Computed values

monoclinic TiHfY₂O₇ in Cm by LAK => mh* (harmonic average over directions) 1.603 m_e
hexagonal GaInSSe in P6̄m2 by rSCAN => mh* (harmonic average over directions) 0.340 m_e
alpha-quartz SiO₂, -1% biaxial strain in the (0001) plane by PBE (remark: doubtful) => mh* (harmonic average over directions) 3.323 m_e
LuBiAl2O6 in P4/mmm, on the lattice of LaBiAl2O6 by r2SCAN (remark: doubtful) => mh* (harmonic average over directions) 1.125 m_e
cuprite (Cu₂O), -1.2% biaxial strain in the (110) plane by PBEsol => mh* (harmonic average over directions) 0.342 m_e, energy relative to the unstrained structure 0.366 meV atom⁻¹, average in-plane normal stress (+ tensile, − compressive) -0.332 GPa; vs observed: unstrained Cu2O (Pn-3m): hole mass = 0.58 m_e (cyclotron resonance)
GeSn3Si2N8 in C2, +1.5% biaxial strain in the (001) plane by PBEsol => mh* (harmonic average over directions) 1.574 m_e, energy relative to the unstrained structure 4.625 meV atom⁻¹, average in-plane normal stress (+ tensile, − compressive) 4.453 GPa
hexagonal Ca₂H₃PO₆ in P6̄2m by r2SCAN (remark: doubtful) => mh* (harmonic average over directions) 1.738 m_e
tetragonal LiKCs₂Cl₄ in P4mm by PW91 (remark: doubtful) => mh* (harmonic average over directions) 1.786 m_e